Calculated properties

Zr4N, (110)-oriented slab, approximately 11 Å thick, with Sn on the outermost Zr sites by DFT (PBEsol) => density of states within about 0.2 eV of the Fermi level 0.573 states/eV per atom
(10-10)-oriented AlZnNi4Zr2 surface (P-3m1), film thickness 14.1 Å by DFT-LDA => density of states within about 0.2 eV of the Fermi level 0.664 states/eV per atom
Ga3NAs2 (Pmm2), neutral As-on-Ga antisite defect (As_{Ga}) (site 1 of 4), 24-atom host supercell by DFT (r2SCAN) (remark: doubtful: the result may have an error that comes from the set-up or the analysis) => mean outward shift of the defect site's first shell of neighbours 0.254 Å
Sn2Ru (I4/mcm) by DFT (r2SCAN) => density of states within about 0.4 eV of the Fermi level 0.633 states/eV per atom
Ni3PtCr (C2/m) by r2SCAN+rVV10 => volume 11 Å³ per atom
NiNbHfGe2 (C2/m), Cu dopant on a Ni site (Cu_{Ni}), 1/6 substitution by DFT (PBEsol) => density of states within about 0.4 eV of the Fermi level 0.479 states/eV per atom
Al8P5Bi2As (Pm) by MACE-MPA-0 (machine-learned potential) => transverse speed of sound in a polycrystal 2.847 km/s, elastic Debye temperature 331.9 K
Ag3AsS4 (Pmn2_1) by PBEsol+D3 => theoretical gap between filled and empty levels 0.376 eV
CuSr2O2Cl2 (I4/mmm), neutral vacant O site (Va_{O}), 35-atom host supercell by DFT (PBEsol) => density of states within about 0.4 eV of the Fermi level 0.102 states/eV per atom
Ag4Mg2Ba (I4/mmm), neutral vacant Ba site (Va_{Ba}), supercell size: 28 atoms, reference: pure elements by r2SCAN+D3(BJ) => formation energy 2.8 eV
KRb2At3 (P-3m1), neutral vacant K site (Va_{K}), supercell size: 24 atoms, reference: pure elements by r2SCAN+D3(BJ) (remark: doubtful: it includes the strain energy of another functional's geometry) => formation energy 4.5 eV
La5RuSn2, (010) film, about 12 Å thick (on the ordered crystal's own axes) by SG4 => theoretical band gap 0.0 eV
(010)-oriented Cu2O3 surface (Fdd2), film thickness 8.9 Å by r2SCAN+D3(BJ) => electron affinity 6.7 eV
AlSc2YC (P4/mmm), neutral Y-on-Al antisite defect (Y_{Al}), 30-atom host supercell by DFT (r2SCAN) => density of states within about 0.4 eV of the Fermi level 0.534 states/eV per atom
KAuBr3 (C2/m) by hybrid DFT (HSE06) => electron effective mass 0.36 electron masses
AlCo3Sc2 (R-3m), Si dopant on an Al site (Si_{Al}), 1/4 substitution by v2-sregTM => density of states within about 0.4 eV of the Fermi level 1.132 states/eV per atom